1. α-Al2O3 (space group R-3c, #167), Mg-for-Al substitution paired with Cu in an interstitial position, charge +1, spin 1/2, about C1 symmetry, nucleus: O with 4 Al at 1.93 to 2.07 Å and 1 Cu at 1.95 Å, 1.95 Å from the atom with the most spin: DD-PBE0 on HSE06 geometries isotropic hyperfine interaction with the oxygen-17 nucleus -34.4 MHz, axial component of the ¹⁷O hyperfine tensor, (A∥ − A_iso)/2 -13.3 MHz, ¹⁷O quadrupole coupling constant 2.38 MHz, site spin magnetisation (Voronoi-cell integration) 0.067 electrons
2. monoclinic HfO2, In-for-Hf substitution paired with a Nb-for-Hf substitution, charge +1, spin 1/2, about C1 symmetry, nucleus: O with 2 Hf at 2.03 to 2.09 Å and 1 In at 2.09 Å, 2.81 Å from the atom with the most spin: PBEsol on HSE06 geometries isotropic hyperfine interaction with the oxygen-17 nucleus -2.94 MHz, axial component of the ¹⁷O hyperfine tensor, (A∥ − A_iso)/2 -7.69 MHz, ¹⁷O quadrupole coupling constant -1.50 MHz, site spin magnetisation (Voronoi-cell integration) 0.048 electrons
3. baddeleyite (ZrO2), Ti-for-Zr substitution paired with an O vacancy defect, charge +1, spin 1/2, on the O site with 3 Zr at a mean 2.09 Å, about C1 symmetry, nucleus: O with 1 Ti at 2.12 Å and 3 Zr at 2.14 to 2.25 Å, 2.12 Å from the atom with the most spin: DD-PBE0 on HSE06 geometries isotropic hyperfine interaction with the oxygen-17 nucleus -4.10 MHz, axial component of the ¹⁷O hyperfine tensor, (A∥ − A_iso)/2 -2.80 MHz, ¹⁷O quadrupole coupling constant 0.41 MHz, site spin magnetisation (Voronoi-cell integration) 0.017 electrons